Calculated properties

Q: What does r2SCAN give for indium oxide(001) surface (space group C2/m) (13.2-Å-thick slab)?
A: The electron affinity (EA) is 5.38 eV.
Experimentally, In2O3 (Ia-3) has an electron affinity of 4.45 eV.

Task: estimate the HSEsol result for the (10-10) surface of BaZrO3 (space group R-3c) (6.8 Å film).
Answer: electron affinity (EA) 1.26 eV

Task: estimate the LDA result for a sheet of ordered GeS₀.₅Se₀.₅ (space group Pmc2₁) (2L) (remark: doubtful).
Answer: electron affinity (EA) 3.81 eV

Q: What does PBEsol give for the (001) surface of Na2TiO3 (space group C2/c) (7.5 Å film)?
A: The electron affinity (EA) is 1.56 eV.

Q: What does LDA give for NbTaSnO₆(010) surface (space group Cm) (3.8-Å-thick slab)?
A: The electron affinity (EA) is 3.86 eV.

Q: What does HSE03 give for a sheet of InGaS2 (space group Cm) (3 layers) (remark: doubtful)?
A: The electron affinity (EA) is 3.38 eV.

Task: estimate the r2SCAN result for HgCd₅Te₆(100) surface (space group C2) (20.7-Å-thick slab).
Answer: electron affinity (EA) 4.17 eV

Task: estimate the r2SCAN result for GaAuS₂(112̄0) surface (space group R3̄m) (5.4-Å-thick slab) (remark: doubtful: the cell's symmetry or starting geometry may have kept it from a lower structure).
Answer: electron affinity (EA) 4.50 eV

Task: estimate the HSE06 result for Al₂NP(110) surface (space group Pmc2₁) (6.0-Å-thick slab).
Answer: electron affinity (EA) 3.07 eV

Task: estimate the EV93 result for a V_Te⁰ center in a sheet of WSTe (48-atom host supercell) (remark: doubtful).
Answer: electron affinity (EA) 4.39 eV

Q: What does HISS give for Al₂ScYN₄(112̄0) surface (space group R3m) (6.2-Å-thick slab)?
A: The electron affinity (EA) is 1.77 eV.

Q: What does HISS give for a (010) film of yttrium orthoaluminate (thickness ≈ 11 Å, indices referred to the ordered cell, S substituted for the outermost O)?
A: The electron affinity (EA) is 3.85 eV.

Task: estimate the HSEsol result for ordered In₀.₅Al₀.₅Se(001) surface (space group C2/c) (7.4-Å-thick slab).
Answer: electron affinity (EA) 3.44 eV

Q: What does PBEsol give for CrMgRbBr₆(112̄0) surface (space group P312) (13.3-Å-thick slab)?
A: The electron affinity (EA) is 5.25 eV.

Q: What does sX-LDA give for the (100) surface of InGaAl3P5 (space group Imm2) (7.8 Å film)?
A: The electron affinity (EA) is 4.30 eV.

Q: What does PBEsol give for tin dioxide(001) surface (space group Pnma) (5.6-Å-thick slab)?
A: The electron affinity (EA) is 6.43 eV.
Experimentally, SnO2 (P42/mnm) has an electron affinity of 4.9 eV.

Q: What does r2SCAN give for indium sulfide(110) surface (space group Imm2) (11.2-Å-thick slab)?
A: The electron affinity (EA) is 4.64 eV.

Task: estimate the PBEsol result for the (110) surface of SrCO3 (space group Ama2) (8.0 Å film).
Answer: electron affinity (EA) 1.52 eV

Task: estimate the MVS result for Nb₂Fe₂O₇(110) surface (space group C2/m) (10.0-Å-thick slab).
Answer: electron affinity (EA) 3.94 eV

Q: What does HSE12s give for the (11-20) surface of CaMg5P4 (space group P-3m1) (8.4 Å film)?
A: The electron affinity (EA) is 2.84 eV.

Task: estimate the HSE06 result for ordered In₀.₂Ga₀.₈As(010) surface (space group Cm) (4.1-Å-thick slab).
Answer: electron affinity (EA) 3.39 eV

Task: estimate the r2SCAN result for Sc₂YN₃(001) surface (space group P4/nmm) (13.8-Å-thick slab).
Answer: electron affinity (EA) 2.34 eV

Q: What does PBEsol give for AuNaC₂(110) surface (space group P4/mmm) (7.9-Å-thick slab)?
A: The electron affinity (EA) is 4.02 eV.

Q: What does optPBE-vdW give for the (11-20) surface of YScCS (space group P63mc) (8.9 Å film)?
A: The electron affinity (EA) is 3.67 eV.